Within PET-OMat-S (machine-learned potential), Co4GeSi3 (P21) is found to have an energy of formation of -0.43 eV per atom.
AlN$_2$Sc (R$\bar{3}$m, #166) was studied in MACE-MPA-0+D3(BJ) (machine-learned potential), where its energy of formation equals -1.71 eV per atom.
Within PET-OMat-S (machine-learned potential), Sc3AlN (Pm-3m) is found to have an energy of formation of -1.11 eV per atom.
HfO$_8$V$_3$ (C2/m, #12) was studied in DFT-LDA, where its energy of formation equals -3.16 eV per atom.